Simulation summary

With DFT (r2SCAN), we obtain for RhLiZnGa (space group Pm, no. 6) (+2.25% [001] uniaxial strain, lateral dimensions fixed) a computed band gap Eg of 0.0 eV.
Calculations on Fe3GaN (space group Cmcm) (+1.5% biaxial strain in the (001) plane, other dimensions held) with hybrid DFT (HSE06) yield a computed band gap Eg of 0.0 eV.